Calculated properties

| Formula | Case | Functional | Remark | Total spin magnetization in charge state +2 [μ_B] |
|---|---|---|---|---|
| regular C-C bond with added H and OH near the interface of SiO2 on the polar faces of 4H-SiC (model 4) | 1.1 Å into the 4H-SiC from interface 1, the Si face, (0001), of 4H-SiC against SiO2 | HSE06 | one site in one model; the defect moves or rebonds away from this site | 0.00 |